transition state for diffusion of H into the Si-terminated hexagonal MoSi2(10-11) surface, the most weakly bound atom of an adsorbed layer of 9.8 H atoms/nm² (7 per cell), with the others left on the surface, between its most stable site on the surface and that up to 2.15 Å deep by rev-vdW-DF2 => H vibrational frequency (lower of two transverse modes, frozen lattice) 1050 cm⁻¹, higher frequency of the two H modes orthogonal to the reaction coordinate in a rigid host 1547 cm⁻¹
H absorbed interstitially just under the (111) surface of Mo, the most weakly bound atom of an adsorbed layer of 9.7 H atoms/nm² (5 per cell), with the others left on the surface, most stable site up to 2.15 Å deep by rev-vdW-DF2 => H local vibrational mode (LVM) frequency, lowest of three, host frozen 1001 cm⁻¹, wavenumber ν̃ of the second highest of three localised hydrogen vibrations in a static lattice 1404 cm⁻¹, frequency ν of the stiffest of the three localized H modes with the host held fixed 1483 cm⁻¹
atomic H on the Al-terminated γ-TiAl(110) surface, indices of the four-atom cell, the most weakly bound atom of an adsorbed layer of 10.2 H atoms/nm² (7 per cell), with the others left on the surface, most stable site by rev-vdW-DF2 => H local vibrational mode (LVM) frequency, lowest of three, host frozen 440 cm⁻¹, wavenumber ν̃ of the second highest of three localised hydrogen vibrations in a static lattice 514 cm⁻¹, frequency ν of the stiffest of the three localized H modes with the host held fixed 1754 cm⁻¹